{"compound": "TiSi2", "space_group": "P3212", "system": "Ir substituting for Ti, 1 in 9", "method": "r2SCAN+SOC", "density of states within about 0.4 eV of the Fermi energy [states/eV per atom]": 0.337}
{"compound": "Co2B", "space_group": "I4/mcm", "system": "substitutional Ti on the Co site, substituted fraction x = 1/16", "method": "PBEsol", "density of states within about 0.4 eV of the Fermi energy [states/eV per atom]": 0.987, "degree of spin polarisation around EF [%]": -38.63, "net spin magnetic moment per cell [Bohr magnetons]": 11.07, "max. atomic spin moment ms [Bohr magnetons]": 1.308}
{"compound": "Mo3ScCo8", "space_group": "P1", "system": "near pair", "method": "r2SCAN+rVV10", "remark": "doubtful", "density of states within about 0.4 eV of the Fermi energy [states/eV per atom]": 0.850, "degree of spin polarisation around EF [%]": -0.28, "net spin magnetic moment per cell [Bohr magnetons]": 9.749, "max. atomic spin moment ms [Bohr magnetons]": 1.471}
{"compound": "NbPtGe", "space_group": "P-6m2", "system": "neutral Ge-on-Nb antisite, 36-atom cell", "method": "PBEsol", "density of states within about 0.4 eV of the Fermi energy [states/eV per atom]": 0.610}
{"compound": "ZrNb4CrC6", "space_group": "P2/m", "system": "neutral C self-interstitial, 24-atom supercell", "method": "HSE06", "remark": "not the ground state", "density of states within about 0.4 eV of the Fermi energy [states/eV per atom]": 0.263, "degree of spin polarisation around EF [%]": 5.48, "net spin magnetic moment per cell [Bohr magnetons]": 4.47, "max. atomic spin moment ms [Bohr magnetons]": 2.200}
{"compound": "NbW4CrN6", "space_group": "P-6m2", "system": "neutral N vacancy (next to 6 W), 48-atom supercell", "method": "OFR2", "remark": "not the ground state; doubtful: the cells may differ in a second way, such as a distortion that only some of them made, so their differences needn't come from the stated change", "density of states within about 0.4 eV of the Fermi energy [states/eV per atom]": 0.453, "degree of spin polarisation around EF [%]": 21.59, "net spin magnetic moment per cell [Bohr magnetons]": 8.566, "max. atomic spin moment ms [Bohr magnetons]": 2.075}
{"compound": "Zr12AgAl3", "space_group": "P4/mmm", "system": "neutral Zr vacancy (site 2 of 5), 32-atom supercell", "method": "HSE06", "density of states within about 0.4 eV of the Fermi energy [states/eV per atom]": 0.735}
{"compound": "Mg2Ir2Si", "space_group": "P4/mbm", "method": "PBEsol", "density of states within about 0.4 eV of the Fermi energy [states/eV per atom]": 0.422}
{"compound": "B2 RuAl", "space_group": "Pm-3m", "system": "substitutional Mo on the Ru site, substituted fraction x = 1/16", "method": "MS1", "density of states within about 0.4 eV of the Fermi energy [states/eV per atom]": 0.609}
{"compound": "GaBAsSb", "space_group": "Pmm2", "system": "neutral Ga-on-Sb antisite, 32-atom supercell", "method": "PBEsol", "density of states within about 0.4 eV of the Fermi energy [states/eV per atom]": 0.119}
{"compound": "MgYIn", "space_group": "P-62m", "method": "r2SCAN", "density of states within about 0.4 eV of the Fermi energy [states/eV per atom]": 0.282}
{"compound": "Ba8Pt3Pd2", "space_group": "C2/m", "system": "neutral Pd vacancy, 26-atom supercell", "method": "r2SCAN", "density of states within about 0.4 eV of the Fermi energy [states/eV per atom]": 0.549}
{"compound": "La3HfBi5", "space_group": "P63/mcm", "method": "OFR2", "density of states within about 0.4 eV of the Fermi energy [states/eV per atom]": 0.317}
{"compound": "Nb2Te", "space_group": "C2/m", "method": "r2SCAN", "density of states within about 0.4 eV of the Fermi energy [states/eV per atom]": 0.581}
{"compound": "Nb3Mo4", "space_group": "R-3", "method": "HSE06", "density of states within about 0.4 eV of the Fermi energy [states/eV per atom]": 0.497}
{"compound": "VGa2Al8", "space_group": "P-1", "method": "MS-B86bl", "density of states within about 0.4 eV of the Fermi energy [states/eV per atom]": 0.419}
{"compound": "LaScGa6", "space_group": "P4/mmm", "system": "substitutional In on the Ga site (next to 8 Ga and 4 La), substituted fraction x = 1/24", "method": "HSE12s", "density of states within about 0.4 eV of the Fermi energy [states/eV per atom]": 0.373}
{"compound": "Ba2TiFeO6", "space_group": "Fm-3m", "method": "rVV10+U", "density of states within about 0.4 eV of the Fermi energy [states/eV per atom]": 0.441, "degree of spin polarisation around EF [%]": 30.94, "max. atomic spin moment ms [Bohr magnetons]": 3.885}
{"compound": "Pt9InSn2", "space_group": "P4/mmm", "system": "neutral Pt-on-Sn antisite, 24-atom supercell", "method": "r2SCAN+D3(BJ)-ATM", "density of states within about 0.4 eV of the Fermi energy [states/eV per atom]": 0.760}
{"compound": "Ba4Ga3Ge", "space_group": "Pmm2", "system": "neutral Ba vacancy (next to 8 Ba, 5 Ga and 2 Ge), 32-atom supercell", "method": "r2SCAN+D3(BJ)", "density of states within about 0.4 eV of the Fermi energy [states/eV per atom]": 0.776}
{"compound": "La8Ru3Pt2", "space_group": "P-1", "system": "neutral Ru vacancy (7-fold site), 26-atom supercell", "method": "EV93", "density of states within about 0.4 eV of the Fermi energy [states/eV per atom]": 0.830}
{"compound": "PdAu9Ag2", "space_group": "P4/mmm", "system": "neutral Ag vacancy, 24-atom supercell", "method": "HSEsol", "density of states within about 0.4 eV of the Fermi energy [states/eV per atom]": 0.253}
{"compound": "Mo8AlCdGe2C4", "space_group": "Imm2", "method": "SOGGA11", "density of states within about 0.4 eV of the Fermi energy [states/eV per atom]": 0.553}
{"compound": "Y3AlN", "space_group": "Cmcm", "method": "vdW-DF3-opt2", "density of states within about 0.4 eV of the Fermi energy [states/eV per atom]": 0.752}